First-principles data

Q: What does r2SCAN+rVV10 give for Si(OEt)4 adsorbed on bare monoclinic ZrO2(-111) (coverage 0.75 per nm², intact)?
A: The minimum O-Zr distance between adsorbate O and surface Zr is 2.26 Å, the minimum Si-O distance between adsorbate Si and surface O is 1.74 Å, the largest Si-O bond length change, adsorbed minus free molecule is 0.118 Å and the largest C-O bond length change, adsorbed minus free molecule is 0.020 Å.